Computed values

Task: estimate the TASK result for rhombohedral RbCrSe2 (space group No. 166) (ferromagnetic alignment).
Answer: net magnetic moment 0.75 μB per atom